Simulation summary

We ran DFT-r2SCAN on an O atom (bonded to 1 In, 1 Ga and 2 Zn; 3.23 Å from the defect) at interstitial H (charge +1; as a hydroxyl; nearest metals In at 2.4 Å, In at 2.6 Å, Zn at 2.8 Å, Zn at 2.8 Å and Ga at 2.8 Å) in amorphous InGaZnO4 (cooled at 270 K/ps) (remark: not checked against measurements; a learned potential made the glass; without the cell's charged background, about 0.2 eV higher per unit of positive charge; with the core hole its sign may differ) and found that its initial-state O 1s binding-energy shift (relative to its element's mean in the defect-free film) is 0.70 eV and its initial-state O 1s binding-energy shift (relative to the same atom without the defect) is 0.34 eV.